[DFT-r2SCAN] 2H-CuO₂Sc (space group P6₃/mmc), -0.75% uniaxial strain parallel to [0001]: E_strain = 0.782 meV atom⁻¹, uniaxial stress (tension positive) = -2.433 GPa
[r²SCAN+D3(BJ)] Pt₂S₅SeTi (space group P3m1), +2% biaxial (0001) strain at constant perpendicular cell length: E_strain = 10.28 meV atom⁻¹, mean in-plane stress (negative in compression) = 4.274 GPa
[DFT-PBEsol] Al5BNP3As2 (space group Pm), +2% biaxial strain in the (100) plane, other dimensions held: E_strain = 9.319 meV atom⁻¹, mean in-plane stress (negative in compression) = 4.101 GPa
[mBEEF] CaH₂ (space group Fm3̄m), +1% biaxial (001) strain at constant perpendicular cell length: E_strain = 1.237 meV atom⁻¹, mean in-plane stress (negative in compression) = 1.125 GPa
[DFT-r2SCAN] PdSe₂ (space group Pa3̄), [110], [001] shear strain component = +5.4%: E_strain = 5.247 meV atom⁻¹, shear stress τ = 1.435 GPa
[DFT-r2SCAN] Ag₂InS₂Se (space group Cc), ε_biax = +2% in the (001) plane: E_strain = 4.632 meV atom⁻¹, mean in-plane stress (negative in compression) = 1.586 GPa
[MACE-MPA-0 (machine-learned potential)] ordered Mg₀.₂Zn₀.₈S₀.₂Se₀.₈ (space group R3m), ε_biax = -0.75% in the (101̄0) plane: E_strain = 0.844 meV atom⁻¹, mean in-plane stress (negative in compression) = -0.764 GPa
[SevenNet-0 (machine-learned potential)] Ni₃RuY₄ (space group I4/mmm), ε_biax = +1.5% in the (001) plane: E_strain = 3.915 meV atom⁻¹, mean in-plane stress (negative in compression) = 2.143 GPa
[PET-MAD-S 1.6 (machine-learned potential)] Bi₂SbSc₆Te₃ (space group C2/m), ε_biax = -3% in the (001) plane: E_strain = 13.63 meV atom⁻¹, mean in-plane stress (negative in compression) = -2.870 GPa
[PET-MAD-S 1.6 (machine-learned potential)] Ag₂SbSe₄Sn (space group P2/m), ε_biax = -1.2% in the (001) plane: E_strain = 1.567 meV atom⁻¹, mean in-plane stress (negative in compression) = -0.899 GPa
[DFT-PBEsol] rock-salt KBr (space group Fm-3m), +3% uniaxial strain along [111]: E_strain = 1.339 meV atom⁻¹, uniaxial stress (tension positive) = 0.437 GPa
[PET-OMat-S (machine-learned potential)] ordered Cu₂NiSi₀.₅Ge₀.₅O₅ (space group Cm), uniaxial ε_[001] = +2.25%, ε_⊥ = 0: E_strain = 4.450 meV atom⁻¹, uniaxial stress (tension positive) = 5.176 GPa
[MACE-MPA-0 (machine-learned potential)] W3CrO12 (space group Cm), +1% biaxial strain in the (001) plane: E_strain = 2.259 meV atom⁻¹, mean in-plane stress (negative in compression) = 2.567 GPa
[DFT-r2SCAN] Cd₄PbSe₅ (space group Imm2), uniaxial ε_[001] = -4.5%, ε_⊥ = 0: E_strain = 11.20 meV atom⁻¹, uniaxial stress (tension positive) = -2.394 GPa
[MACE-MPA-0 (machine-learned potential)] thortveitite-type Ge₂In₂O₇ (space group C2/m), -3.6% biaxial (100) strain at constant perpendicular cell length: E_strain = 31.79 meV atom⁻¹, mean in-plane stress (negative in compression) = -11.28 GPa
[PET-OMat-S (machine-learned potential)] Ni₃Pt₄W₂ (space group C2/m), +1.2% uniaxial strain parallel to [100]: E_strain = 1.328 meV atom⁻¹, uniaxial stress (tension positive) = 2.499 GPa
[PET-OMat-S (machine-learned potential)] Co₃Mn₂Pt₃ReV₃ (space group P1̄), ε_biax = -0.75% in the (100) plane: E_strain = 1.560 meV atom⁻¹, mean in-plane stress (negative in compression) = -2.914 GPa
[MACE-MPA-0 (machine-learned potential)] Fe₂Ge₂Y (space group I4/mmm), ε_biax = +2.25% in the (001) plane: E_strain = 3.242 meV atom⁻¹, mean in-plane stress (negative in compression) = 1.415 GPa
[DFT-PBEsol] CuFeS₂ (space group I4̄), uniaxial ε_[001] = +4.5%, ε_⊥ = 0 (remark: doubtful): E_strain = 10.17 meV atom⁻¹
[DFT-PBEsol] O₇P₂Si (space group P6₃/m), +2% biaxial (0001) strain at constant perpendicular cell length: E_strain = 3.599 meV atom⁻¹, mean in-plane stress (negative in compression) = 2.988 GPa
[MACE-MPA-0 (machine-learned potential)] CrGeMn₂S₆ (space group R3), +3% uniaxial strain parallel to [0001]: E_strain = 3.428 meV atom⁻¹, uniaxial stress (tension positive) = 2.084 GPa
[optPBE-vdW] Ge₁₂PbSn₃ (space group P3m1), -0.5% uniaxial strain parallel to [112̄0] (remark: doubtful: the cell's symmetry or starting geometry may have kept it from a lower structure): E_strain = 0.034 meV atom⁻¹, uniaxial stress (tension positive) = -0.133 GPa
[PET-MAD-S 1.6 (machine-learned potential)] LuNiIn2 (space group Cmcm), -1.2% biaxial strain in the (001) plane: E_strain = 1.366 meV atom⁻¹, mean in-plane stress (negative in compression) = -0.911 GPa
[PET-OMat-S+D3(BJ) (machine-learned potential)] AlAs₆Ga₆Sb (space group R3m), ε_biax = -1.5% in the (112̄0) plane: E_strain = 4.474 meV atom⁻¹, mean in-plane stress (negative in compression) = -2.041 GPa
[DFT-r2SCAN] ordered Sr₂Zn₀.₅Cd₀.₅Si₂OS₆ (space group P4̄), +2% uniaxial strain parallel to [100]: E_strain = 1.865 meV atom⁻¹, uniaxial stress (tension positive) = 1.303 GPa
[PET-OMAD-S (machine-learned potential)] Si5CSn4 (space group R3m), -1% biaxial strain in the (11-20) plane: E_strain = 1.904 meV atom⁻¹, mean in-plane stress (negative in compression) = -1.360 GPa
[DFT (LDA)] ordered AlAs₀.₈Sb₀.₂ (space group Imm2), ε_biax = +2.4% in the (001) plane: E_strain = 8.228 meV atom⁻¹, mean in-plane stress (negative in compression) = 2.300 GPa
[DFT-HSE06] In2GaS (space group Cmcm), -3% biaxial strain in the (010) plane, other dimensions held (remark: doubtful): E_strain = 15.70 meV atom⁻¹
[PET-MAD-S 1.6 (machine-learned potential)] AlB₅N₆ (space group P3m1), ε_biax = -1.2% in the (101̄0) plane: E_strain = 5.290 meV atom⁻¹, mean in-plane stress (negative in compression) = -10.95 GPa
[PET-OMat-S (machine-learned potential)] O₂V (space group Cmcm), ε_biax = +0.75% in the (001) plane: E_strain = 0.850 meV atom⁻¹, mean in-plane stress (negative in compression) = 1.480 GPa
[HISS] TaAs (space group I41md), +1% uniaxial strain along [100]: E_strain = 1.257 meV atom⁻¹, uniaxial stress (tension positive) = 2.332 GPa
[PET-OMat-S (machine-learned potential)] AlMn (space group P4/mmm), ε_biax = -1.2% in the (001) plane (remark: not the ground state; doubtful: it relaxed to a cell whose proportions differ from the given one's by over 8%): E_strain = 3.124 meV atom⁻¹, mean in-plane stress (negative in compression) = -3.211 GPa